Co (No. 194), cleavage along a (0001) plane doped with P at Co sites, 1 P per 4 primitive in-plane unit cells (planar density 4.78 × 10¹⁴ cm⁻²), electrically neutral cell, fracture plane between layers initially 1.98 Å apart / PBEsol (remark: not checked against measurements) / change in work of separation per P solute atom vs. the undoped crystal, without surface relaxation -0.99 eV / critical cleavage stress σc for rigid separation 32.2 GPa / peak traction change Δσ_max/σ_max,0 relative to the pure crystal -11.3 %
Si (Fd-3m), cleavage through a sheet of P on Si sites in the (100) plane, 1.69 P per nm² or 1 per 4 primitive cells of the plane, neutral cell, cut between atomic planes 1.36 Å apart / PBEsol on rescaled r2SCAN geometries (remark: not checked against measurements; may be of another magnetic state) / change in work of separation per P solute atom vs. the undoped crystal, without surface relaxation -1.35 eV / ideal cleavage strength (rigid separation, estimated at the opening where the r2SCAN stress peaks) 29.3 GPa / estimated change in peak cohesive stress (σ_max − σ_max,pure)/σ_max,pure at the r2SCAN peak-traction opening -2.4 %
Ru (P63/mmc), cleavage through a sheet of P on Ru sites in the (0001) plane, 3.95 P per nm² or 1 per 4 primitive cells of the plane, neutral cell, cut between atomic planes 2.13 Å apart / r2SCAN+rVV10 on r2SCAN geometries (remark: not checked against measurements) / change in work of separation per P solute atom vs. the undoped crystal, without surface relaxation -1.89 eV / ideal cleavage strength (rigid separation, estimated at the opening where the r2SCAN stress peaks) 35.2 GPa / estimated change in peak cohesive stress (σ_max − σ_max,pure)/σ_max,pure at the r2SCAN peak-traction opening -16.3 %